| compound | case | theory | remark | result |
|---|---|---|---|---|
| HF-induced Ga–O cleavage of Ga(OH)<sub>2</sub>(H<sub>2</sub>O)–OZn(OH)(H<sub>2</sub>O)<sub>2</sub> in the aqueous phase (cluster representing an oxide of In, Ga, Zn or Sn, such as IGZO or ITO) | 3 further explicit waters, etchant at 1 mol/L, a path on which the metal first binds the new group | ωB97M-V/SMD//B3LYP-D4 | this method missed its lab check; the metal has fewer neighbors than in many solids, so may react far more easily than its film; the metal may hold too few waters; ωB97M-V's barriers on metals are below measured ones; forms with a further bridge, which can be much lower, were left out | contribution of the gas-phase electronic energy to Δ‡G at T = 25 °C 139.3 kJ mol⁻¹; implicit-solvent correction to the activation free energy at 25 °C -90.5 kJ mol⁻¹; zero-point correction to the Gibbs free energy barrier at 25 °C -8.1 kJ mol⁻¹; thermal enthalpy contribution to the Gibbs free energy of activation at 25 °C 2.7 kJ mol⁻¹; −TΔS contribution to ΔG‡ at 25 °C -7.4 kJ mol⁻¹ |
| gallium on the aluminum site near the Al<sub>2</sub>O<sub>3</sub>/GaN(0001) interface | 0.9 Å into the amorphous Al2O3 from interface 2, the N face, (000-1), of GaN against Al2O3, at a site bonded to 1 N + 3 O, Fermi level at the VBM of GaN, against α-Ga and fcc Al | r2SCAN meta-GGA | one site in one model; not checked against measurements | defect formation energy E<sub>f</sub> for q = 0 2.62 eV |
| reorganized amorphous Si<sub>3</sub>N<sub>4</sub> network with fluorine and NH present | one impact of a neutral 25 eV Ne atom, incident along the normal, on a line that passes 1.77 Å from H 0.7 Å above the top and 1.30 Å from N at the top, slab at 0 K | r2SCAN molecular dynamics | one trajectory, not a mean; a learned potential made the glass | maximum N recoil energy in the slab 3.80 eV; maximum F recoil energy in the slab 0.47 eV; maximum H recoil energy in the slab 0.91 eV |
| TiO<sub>2</sub>/GeO<sub>2</sub> superlattice (anatase structure, (100) orientation) | 2 and 2 cation planes in turn, stress-free, space group Pmna, the ideal anatase cell's axes, single domain at 0 K and fixed strain | GGA-PBEsol | the same calculation in r2SCAN+rVV10 missed its lab check | out-of-plane ε<sub>r</sub> between E = ±1 MV/cm 22.0; induced polarization perpendicular to the layers at E = 1 MV/cm 1.86 μC/cm²; energy storage density at 1 MV/cm perpendicular to the layers 0.93 J/cm³ |
| α-quartz SiO<sub>2</sub>(0001) slab with 7.0 HCl adsorbed per nm² of its initially bare, Si–O–Si-bridged face | reaction HCl(g) → HCl(surface, split or whole), 1.44 nm² cell | RPBE//r2SCAN+rVV10 | not checked against measurements; a rebuilt layer, which a real surface needn't reach | ΔE<sub>r</sub> averaged over the coverage interval starting at 4.9 nm⁻² and ending at this coverage 0.07 eV |
| zircon-type HfSiO<sub>4</sub> | titanium–silicon defect pair (TiHf–SiHf), charge -1, spin 1/2, about Cs symmetry | HSE06 hybrid DFT | - | total hafnium spin population 0.00 electrons; total oxygen spin population 0.07 electrons; total silicon spin population 0.01 electrons; total titanium spin population 0.92 electrons |
| gas-phase conversion of SiI(OCH<sub>3</sub>)<sub>3</sub> to SiI<sub>2</sub>(OCH<sub>3</sub>)<sub>2</sub> via protonolysis by HI with release of CH<sub>3</sub>OH | - | transition-state theory with Eckart tunneling on r2SCAN-D4//ωB97X-D3(BJ) | the same calculation in ωB97M-V missed its lab check on rates | log10 rate constant (cm3 molecule-1 s-1, 100 °C, high-P limit) -25.7; log10 rate constant (cm3 molecule-1 s-1, 200 °C, high-P limit) -23.2; log10 rate constant (cm3 molecule-1 s-1, 300 °C, high-P limit) -21.6; log10 rate constant (cm3 molecule-1 s-1, 400 °C, high-P limit) -20.4 |
| metathesis reaction TaH<sub>2</sub>Cl<sub>3</sub> + BH<sub>3</sub> → TaH<sub>3</sub>Cl<sub>2</sub> + BH<sub>2</sub>Cl in the gas phase | - | collision-limit rate theory on ωB97M-V//ωB97X-D3(BJ) | not checked against measurements; no saddle was found, and the real rate may be far lower; the pair may be trapped as a complex | log10 of an upper limit on the reaction probability per collision at 100 °C in the high-pressure limit -5.5; log10 of an upper limit on the reaction probability per collision at 200 °C in the high-pressure limit -4.1; log10 of an upper limit on the reaction probability per collision at 300 °C in the high-pressure limit -3.2; log10 of an upper limit on the reaction probability per collision at 400 °C in the high-pressure limit -2.6 |